With PBEsol, we obtain for diffusion of the B interstitial or interstitialcy along the Σ19 (331)[1-10] symmetric tilt grain boundary in diamond-cubic Si (in the 0 charge state) (remark: not checked against measurements) a segregation energy relative to the same defect in bulk Si (negative = favorable) of -0.54 eV.